Calculated properties

compound  space group  case  method  remark  result
Ta (tantalum metal)  Im-3m, cubic  Br_i defect, lowest-energy site, Br coordinated by 6 Ta, Br from HBr with H2 released  r²SCAN+rVV10 on rescaled r²SCAN geometries  not checked against measurements  dissolution energy neglecting zero-point vibrations 4.12 eV; ZPE-corrected solution energy (ZPE from r2SCAN) 4.14 eV
V2N (divanadium nitride)  P-31m, trigonal  C bound to the V vacancy, 6 V adjacent to C, host N shifted off the ideal sites, including the cost of creating the vacancy, C supplied by CH4 with H2 evolution, pure V as reference for the removed atom  PBEsol on rescaled r²SCAN geometries  not checked against measurements; a site further from the vacancy may bind it more  dissolution energy neglecting zero-point vibrations 4.16 eV; ZPE-corrected solution energy (ZPE from r2SCAN) 3.64 eV
amorphous phase of SnO2  -  one He atom, guest in the most stable position of one cell, its centre 2.7 Å from the nearest atom of the empty glass, nearest guest–host pair He–O at 2.71 Å  PBE0-D3(BJ) on r²SCAN+rVV10 geometries  not checked against measurements; a learned potential made the glass  solution energy (relative to the free gas, negative if bound) -0.02 eV
ZrSi2 (zirconium disilicide)  Cmcm, orthorhombic  In_i defect  RPBE on r²SCAN geometries  not checked against measurements; it pushes an atom of Si off its site  In defect formation energy (reference: elemental bulk In) 3.90 eV
amorphous phase of As2Se3  -  one Ar atom, guest in the most stable position of one cell, its centre 2.79 Å from the nearest atom of the empty glass, nearest guest–host pair Ar–Se at 3.57 Å  r²SCAN on r²SCAN+rVV10 geometries  not checked against measurements; a learned potential made the glass  solution energy (relative to the free gas, negative if bound) 0.05 eV
Ti5Si3 (pentatitanium trisilicide)  P6_3/mcm, hexagonal  Ga_Ti defect, most stable of the symmetry-inequivalent sites, chemical-potential limits from the pure elements or the onset of spontaneous vacancies, other compounds neglected  RPBE on r²SCAN geometries  not checked against measurements  Ga impurity formation energy in the Ti-rich limit, referenced to bulk Ga 1.71 eV; Ga impurity formation energy in the Si-rich limit, referenced to bulk Ga 0.51 eV
TaSi2 (tantalum disilicide)  P6_222, hexagonal  substitutional vanadium on the Ta site, rich limits from the elemental reference phases or the onset of spontaneous vacancy formation, neglecting secondary compound phases  optB86b-vdW on r²SCAN geometries  not checked against measurements  V impurity formation energy in the Ta-rich limit, referenced to bulk V 0.20 eV; V impurity formation energy in the Si-rich limit, referenced to bulk V -1.17 eV
NbAl3 (niobium trialuminide)  I4/mmm, tetragonal  La_Al defect, most stable of the symmetry-inequivalent sites  r2SCAN  not checked against measurements  heat of solution of lanthanum (references: bulk La and bulk Al) 3.45 eV